Task: estimate the r²SCAN+rVV10 result for a 2D slab of CdI2-type vanadium ditelluride (3 layers).
Answer: average DOS within approximately ±0.2 eV of the Fermi level 0.579 states/eV per atom, spin polarization near EF 71.82 % and maximum site-projected spin moment 1.529 μ_B

Q: What does PBE+D3(BJ) give for a 2D slab of Ge₅SiAsP₅ in Cm (3 layers) (remark: doubtful)?
A: The valence band maximum below the vacuum level is 4.97 eV.